With r²SCAN+rVV10, we obtain for CsSrVSe4 [P21/m] an electron density of states mass of 2.7 m_e, an effective density of conduction states at 300 K of 1.1e+20 per cm³, a distance to the next conduction band of 0.13 eV, a hole mass of 1.1 m_e, a hole density of states mass of 2.7 m_e and an effective density of valence states at 300 K of 1.1e+20 per cm³.

Calculations on BaPd2Al3 [Cmcm] with r²SCAN yield an absorption of a small sphere in water (400 to 700 nm) of 20 μm²/μm³ and an absorption of a small sphere in water (700 to 1350 nm) of 6.5 μm²/μm³.

Calculations on CuAlSeS [Cc] with r²SCAN yield a hole mass (at 15° from the normal to the bc plane) of 0.45 m_e, a hole mass (along b) of 1.5 m_e and a hole mass (at 15° from c) of 2.8 m_e.

Calculations on Nb8N [P42/mnm] with r²SCAN yield a states at the Fermi level per eV per atom of its element (Nb 4d) of 0.80 and a states at the Fermi level per eV per atom of its element (N 2p) of 0.065.

With r²SCAN+U, we obtain for Zn2CoAsO6 [C2/c] a hole mass (at 3° from [101]) of 2.5 m_e, a hole mass (along b) of 8.1 m_e and a hole mass (at 24° from c) of 11 m_e.

Calculations on vanadium disulfide [R3m] with r²SCAN+rVV10 shifted to the HSE06 gap yield a calculated onset above band gap of 0.25 eV, an onset of direct absorption at 10 per μm of 1.45 eV, a direct absorption at 589 nm of 25 per μm and an efficiency of an ideal solar cell 0.5 μm thick by direct absorption of 19.0 %.

With r²SCAN, we obtain for Rh3Zn [I4/mmm] a volume of 13.6 Å³ per atom.

Calculations on BaSrAuGe2Si [Fmmm] with r²SCAN yield a unscreened plasma energy of free electrons of 1.68 eV, a least unscreened plasma energy over polarisations of 1.30 eV, a lowest plasmon of 12.06 eV, a sunlight absorbed by an opaque piece of 57 %, a daylight through a 10 nm film of 29 % and a width of hyperbolic range of 0.00 eV.